Simulation summary

orthorhombic ordered HgS0.4Se0.6 (Imm2) | PBEsol+D3 (remark: without LO-TO splitting) | top optical phonon: 301 cm⁻¹
SrCo2Ga2 (I4/mmm) | DFT-PBEsol (remark: without LO-TO splitting) | top optical phonon: 287 cm⁻¹
orthorhombic CsTlSiCl5Br (Imm2), at the lattice parameters of CsTlGeCl5Br | DFT-PBEsol (remark: without LO-TO splitting) | top optical phonon: 412 cm⁻¹
cubic Sn2C (Fm-3m) | PET-OMat-S (machine-learned potential) (remark: without LO-TO splitting) | top optical phonon: 118 cm⁻¹
tetragonal MgPbSeS (I41md) | DFT-PBEsol (remark: without LO-TO splitting) | top optical phonon: 284 cm⁻¹
CuTlO2 (R-3m) | DFT (r2SCAN) (remark: without LO-TO splitting) | top optical phonon: 610 cm⁻¹
rhombohedral Ga4AlP2As3 (R3m), ε_biax = +3% in the (0001) plane | SevenNet-l3i5 (machine-learned potential) (remark: without LO-TO splitting) | top optical phonon: 361 cm⁻¹
Hf5Ga2C3 (R-3m), at 12 GPa | DFT (r2SCAN) (remark: without LO-TO splitting) | top optical phonon: 665 cm⁻¹
rhombohedral H4SnNBr3 (R3) | DFT-PBEsol (remark: without LO-TO splitting) | top optical phonon: 3274 cm⁻¹
LiYPdSn (F-43m) | DFT-PBEsol (remark: without LO-TO splitting) | top optical phonon: 340 cm⁻¹
monoclinic chromium diarsenide (C2/m), uniaxial strain ε = +3% along [001] | DFT-PBEsol (remark: without LO-TO splitting) | top optical phonon: 357 cm⁻¹
cubic Rb2SrOsO6 (Fm-3m) | DFT (r2SCAN) (remark: without LO-TO splitting) | top optical phonon: 839 cm⁻¹
tetragonal Y4AgZn (P4/mmm) | MACE-MPA-0 (machine-learned potential) (remark: without LO-TO splitting) | top optical phonon: 134 cm⁻¹
orthorhombic NbCrCo (Imma) | DFT-PBEsol (remark: without LO-TO splitting) | top optical phonon: 336 cm⁻¹
cubic Nb2MnRu (Fm-3m) | DFT (r2SCAN) (remark: without LO-TO splitting) | top optical phonon: 214 cm⁻¹
Ga2AlSb3 (Cmc21) | DFT-PBEsol (remark: without LO-TO splitting) | top optical phonon: 306 cm⁻¹
Ag3PS4 (Pmn21), +0.5% biaxial strain in the (100) plane | DFT (r2SCAN) (remark: without LO-TO splitting) | top optical phonon: 531 cm⁻¹
rhombohedral InAl4P4Sb (R3m) | DFT-PBEsol (remark: without LO-TO splitting) | top optical phonon: 454 cm⁻¹
trigonal Cu4SSeTe2 (P3m1) | DFT-PBEsol (remark: without LO-TO splitting) | top optical phonon: 284 cm⁻¹
trigonal BeZn2Te3 (P3m1), at 2 gigapascals | hybrid DFT (HSE06) (remark: without LO-TO splitting) | top optical phonon: 490 cm⁻¹
rhombohedral CaCd2Zn2Te5 (R3m), under uniaxial strain of +1.5% in the [0001] direction, other dimensions fixed | DFT-PBEsol (remark: without LO-TO splitting) | top optical phonon: 224 cm⁻¹
tetragonal BiCuSeO (P4/nmm), at 12 gigapascals | DFT-PBEsol (remark: without LO-TO splitting) | top optical phonon: 463 cm⁻¹
TaCo2Al (Fm-3m), -2.25% uniaxial strain along [110], other dimensions held | EAM (force field) (remark: without LO-TO splitting) | top optical phonon: 308 cm⁻¹
tetragonal MoPt3Cu2 (P4/mmm) | PET-MAD-S 1.6 (machine-learned potential) (remark: without LO-TO splitting) | top optical phonon: 240 cm⁻¹
rhombohedral InCrO2 (R-3m), biaxially strained by +1.5% in the (11-20) plane, cell otherwise fixed | DFT (r2SCAN) (remark: without LO-TO splitting) | top optical phonon: 580 cm⁻¹
tetragonal Cs2MoOBr5 (I4mm) | hybrid DFT (HSE06) (remark: without LO-TO splitting) | top optical phonon: 1021 cm⁻¹
HgZn4SeTe4 (R3m) | DFT-PBEsol (remark: without LO-TO splitting) | top optical phonon: 217 cm⁻¹
tetragonal V3Mo5 (P4/mmm) | SevenNet-0 (machine-learned potential) (remark: without LO-TO splitting) | top optical phonon: 223 cm⁻¹
monoclinic nitrosyl chloride (P21/c), at 6 gigapascals | rVV10 (remark: without LO-TO splitting) | top optical phonon: 1893 cm⁻¹
monoclinic yttrium pyrogermanate (C2/m), biaxially strained by +2% in the (001) plane, cell otherwise fixed | PBEsol+SOC (remark: without LO-TO splitting) | top optical phonon: 899 cm⁻¹
tetragonal AuAlTe2 (I-42d) | DFT-PBEsol (remark: without LO-TO splitting) | top optical phonon: 307 cm⁻¹
rhombohedral CoPtF6 (R-3), ε_biax = +0.8% in the (10-10) plane | hybrid DFT (HSE06) (remark: without LO-TO splitting) | top optical phonon: 628 cm⁻¹